r2SCAN+rVV10 gives monoclinic Au2BiInSn (space group C2/m, #12) a volume of 24.8 Å³/atom.
r2SCAN+rVV10 predicts that orthorhombic BrI2K3 (space group Immm, #71) has a volume of 40.3 Å³/atom.
r²SCAN predicts that tetragonal Rh3WZn2 (space group P4/mmm, #123) has a volume of 13.8 Å³/atom.
r²SCAN gives cubic Eu2O7Tc2 (space group Fd-3m, #227) a volume of 12.6 Å³/atom.
r²SCAN gives monoclinic C3Mn2U2 (space group C2/m, #12) a volume of 12.1 Å³/atom.
r2SCAN+rVV10 predicts that monoclinic Cs3Er2HoS6 (space group C2/m, #12) has a volume of 28.0 Å³/atom.
r2SCAN+U gives triclinic MnO24P6Sb2V3 (space group P1, #1) a volume of 13.2 Å³/atom.
r2SCAN+rVV10 predicts that monoclinic C12H16Br2 (space group P2_1/c, #14) has a volume of 9.2 Å³/atom.
r2SCAN+rVV10 predicts that monoclinic Cs2Na2PuS4 (space group C2/m, #12) has a volume of 28.4 Å³/atom.
r²SCAN predicts that BaPdCuSi2 (space group I-4m2) has a volume of 19.5 Å³/atom.
r²SCAN gives RaSrPb2O6 (space group Pmc21) a volume of 15.6 Å³/atom.
r2SCAN+U predicts that Zn3Mn9O16 (space group P-4m2) has a volume of 10.9 Å³/atom.